DFT results

## a bilayer of boron phosphide on WSSe (Se-W-S from the bottom) midway between AbA Bc and AbA Ca stacking, sites lettered from the bottom, anions in capitals, strained to a common lattice
r2SCAN+rVV10 results
remark: not checked against measurements
E − E(AbA Bc): 24.12 meV per unit cell
vertical distance between the nearest atomic planes of adjacent layers: 3.541 Å
electrostatic potential difference (vacuum above minus vacuum below): -596.9 mV